Simulation summary

Q: What does optPBE-vdW give for InHf₃B (space group Pm3̄m)?
A: The density of states within about 0.2 eV of the Fermi energy is 0.507 states/eV per atom, the VRH shear modulus G is 84.04 GPa, the VRH-averaged elastic modulus E is 206.0 GPa, the elastic stiffness constant C11 is 277.5 GPa, the elastic stiffness constant C12 is 48.82 GPa and the elastic stiffness constant C44 is 68.26 GPa.

Q: What does HSE give for MAX-phase V₂CGe?
A: The density of states within about 0.2 eV of the Fermi energy is 0.412 states/eV per atom.

Task: estimate the HSE result for GaAgPdPt (space group P4mm) (on the lattice of PtPdAgAl).
Answer: density of states within about 0.2 eV of the Fermi energy 0.212 states/eV per atom and mean Fermi velocity ⟨vF⟩ 11.53 10⁵ m/s

Q: What does HSE give for NbNi (space group P2₁/m)?
A: The density of states within about 0.2 eV of the Fermi energy is 0.778 states/eV per atom, the mean Fermi velocity ⟨vF⟩ is 3.685 10⁵ m/s, the VRH shear modulus G is 66.70 GPa, the VRH-averaged elastic modulus E is 180.4 GPa, the Poisson's ratio (Voigt–Reuss–Hill average) is 0.353 and the longitudinal sound velocity vl (polycrystalline) is 5.709 km/s.
In the lab, NbNi (amorphous) shows a Young's modulus of 129 GPa.

Q: What does DFT-LDA give for MoVS2Se2 (space group P3m1) (at 3 GPa)?
A: The density of states within about 0.2 eV of the Fermi energy is 0.479 states/eV per atom, the spin polarization near EF is -13.06 % and the largest local spin magnetic moment μ_spin is 0.354 Bohr magnetons.

Q: What does optB88-vdW give for CuSr₂O₃ (space group Immm) (+2% biaxial strain in the (010) plane, other dimensions held)?
A: The density of states within about 0.2 eV of the Fermi energy is 0.126 states/eV per atom.

Q: What does DFT-LDA give for VCo₂Si₂ (space group I4/mmm)?
A: The density of states within about 0.2 eV of the Fermi energy is 0.708 states/eV per atom.

Task: estimate the rSCAN result for Ti₄SiC₂S (space group P6̄m2).
Answer: density of states within about 0.2 eV of the Fermi energy 0.362 states/eV per atom

Q: What does HSE12 give for W₅Ta₃ (space group Im3̄m)?
A: The density of states within about 0.2 eV of the Fermi energy is 0.480 states/eV per atom.

Task: estimate the DFT-LDA result for SnGe (space group P6₃mc) (+1% uniaxial strain along [0001]).
Answer: density of states within about 0.2 eV of the Fermi energy 0.054 states/eV per atom

Task: estimate the WC result for ZnAg₂ (space group I4/mmm).
Answer: density of states within about 0.2 eV of the Fermi energy 0.284 states/eV per atom and mean Fermi velocity ⟨vF⟩ 11.46 10⁵ m/s

Q: What does r2SCAN-L give for Al₂Fe₇ (space group P3̄m1) (+2.4% biaxial strain in the (0001) plane)?
A: The density of states within about 0.2 eV of the Fermi energy is 0.600 states/eV per atom, the spin polarization near EF is -25.34 %, the largest local spin magnetic moment μ_spin is 2.466 Bohr magnetons, the energy difference ΔE with respect to the unstrained lattice is 12.94 meV atom⁻¹ and the average in-plane normal stress (+ tensile, − compressive) is 8.556 GPa.